First-principles data

1. aqueous-phase scission of the silicon–oxygen bond in Si(OH)3-OSi(OH)3 (a molecular model for SiO2) by NH3, 3 additional explicit water molecules, 1 M etchant, associative mechanism: ωB97M-V/C-PCM//B3LYP-D4 (remark: this method missed its lab check) ΔG of the reactant complex vs. separated reactants (25 °C) 11.8 kJ/mol, Gibbs free energy change at 25 °C from the separated reactants to transition state 1 (Si-N bond-forming step) 39.8 kJ/mol, Gibbs free energy of the intermediate (adduct) relative to the separated reactants at 25 °C 29.9 kJ/mol, Gibbs energy of the Si–O cleavage transition state (TS2) at 25 °C measured from the reactants at infinite separation 100.1 kJ/mol, free energy of the product complex with respect to the isolated reactants at 25 °C 50.2 kJ/mol
2. Ga-As hydrolysis step in acidic wet etching of GaAs (modeled by the Ga(OH)2(H2O)-AsH2 cluster) with aqueous H3O⁺, 4 more waters included explicitly, 1 mol dm⁻³ etchant, proceeds by hydrolysis: r2SCAN-D4/SMD//B3LYP-D4 (remark: this method missed its lab check; includes the metal's uptake of water; the metal may hold too few waters) ΔG of the reactant complex vs. separated reactants (25 °C) -31.6 kJ/mol, Gibbs energy of the first transition state relative to the separated reactants (3 H transfers, 25 °C) 30.7 kJ/mol, free-energy change at 25 °C from the separated reactants to the intermediate with the bond unbroken and no new group besides water on the metal -2.9 kJ/mol, free energy of the product complex with respect to the isolated reactants at 25 °C -5.7 kJ/mol
3. oxidation of the Si–H bond in the SiGe cluster model SiH(GeH3)2–H by H2O2 in aqueous solution, stepwise oxidation mechanism, 3 additional explicit waters, etchant concentration 1 mol/L: PBE0-D3(BJ)/SMD//B3LYP-D4 (remark: this method missed its lab check) ΔG of the reactant complex vs. separated reactants (25 °C) 26.7 kJ/mol, Gibbs free energy of the intermediate (adduct) relative to the separated reactants at 25 °C 101.1 kJ/mol, TS2 free energy at 25 °C referenced to infinitely separated reactants (H-O bond making, Si-H and O-O bond breaking) 131.4 kJ/mol, free energy of the product complex with respect to the isolated reactants at 25 °C -388.8 kJ/mol
4. hydrolysis of the Si-Si bond in SiH(SiH3)2-SiH3 (a cluster model of silicon) in aqueous solution, direct mechanism in pure water, no adduct, 3 extra explicit H2O: DLPNO-CCSD(T)/CBS//B3LYP-D4 plus ωB97M-V/SMD solvation (remark: this method missed its lab check) ΔG of the reactant complex vs. separated reactants (25 °C) 23.8 kJ/mol, free energy of the first transition state (Si–O bond formation, Si–Si bond breaking and hydrogen transfer) with respect to the isolated reactants at 25 °C 157.1 kJ/mol, Gibbs energy with respect to the infinitely separated reactants of the intermediate with the bond cleaved and a new group attached to the centre at 25 °C 146.3 kJ/mol, free energy of the product complex with respect to the isolated reactants at 25 °C -23.6 kJ/mol
5. Hf-O hydrolysis step in acidic wet etching of HfO2 (modeled by the Hf(OH)3-OHf(OH)3 cluster) with aqueous H3O⁺, no further explicit waters, etchant at 1 mol/L, hydrolysis: PBE0-D3(BJ)/SMD//B3LYP-D4 (remark: this method missed its lab check; includes the metal's uptake of water; the metal may hold too few waters; with so few waters the separated reactants lie too high, so the etchant seems too reactive; forms with a further bridge, which can be much lower, were left out) ΔG of the reactant complex vs. separated reactants (25 °C) -91.7 kJ/mol, activation free energy ΔG‡ for breaking the Hf-O bond at 25 °C (referenced to infinitely separated reactants) -32.0 kJ/mol, free energy of the product complex with respect to the isolated reactants at 25 °C -39.7 kJ/mol
6. the aqueous cleavage of the Ga-N bond of GaCl2(H2O)-NH2 (a cluster model of GaN) by HCl, 3 further explicit waters, etchant at 1 mol/L, its parts already together, a path on which the metal first binds the new group: ωB97M-V/C-PCM//B3LYP-D4 (remark: this method missed its lab check; includes the metal's uptake of water; the metal may hold too few waters) ΔG of the reactant complex vs. separated reactants (25 °C) -9.6 kJ/mol, Gibbs free energy change at 25 °C from the separated reactants to transition state 1 (Ga-Cl bond-forming step) 6.0 kJ/mol, ΔG of the intermediate vs. separated reactants (bond intact, new ligand other than H2O on the metal, 25 °C) -20.8 kJ/mol, ΔG(TS2, Ga–N cleavage + H transfer) vs. separated reactants at 25 °C 29.5 kJ/mol, free energy of the product complex with respect to the isolated reactants at 25 °C -40.6 kJ/mol
7. the aqueous cleavage of the Si-N bond of Si(OH)3-NHBH2 (a cluster model of SiBN) by water, 3 further explicit waters, in pure water, associative path: ωB97M-V/C-PCM//B3LYP-D4 (remark: this method missed its lab check) ΔG of the reactant complex vs. separated reactants (25 °C) 11.0 kJ/mol, Gibbs free energy of the intermediate (adduct) relative to the separated reactants at 25 °C 102.5 kJ/mol, ΔG(TS2, Si–N cleavage + H transfer) vs. separated reactants at 25 °C 118.1 kJ/mol, free energy of the product complex with respect to the isolated reactants at 25 °C -28.9 kJ/mol
8. F⁻-promoted aqueous Si-Si hydrolysis in Si(SiH3)2(OH)-SiH3 (Si cluster model), with 3 extra water molecules treated explicitly, 1 mol L⁻¹ etchant, direct pathway involving no adduct: PBE0-D3(BJ)/SMD//B3LYP-D4 (remark: this method missed its lab check) ΔG of the reactant complex vs. separated reactants (25 °C) 13.1 kJ/mol, free energy of the first transition state (Si–O bond formation, Si–Si bond breaking and hydrogen transfer) with respect to the isolated reactants at 25 °C 87.5 kJ/mol, Gibbs energy with respect to the infinitely separated reactants of the intermediate with the bond cleaved and a new group attached to the centre at 25 °C 67.8 kJ/mol, Gibbs free energy of the second transition state (H transfer) relative to the separated reactants at 25 °C 68.6 kJ/mol, free energy of the product complex with respect to the isolated reactants at 25 °C -48.9 kJ/mol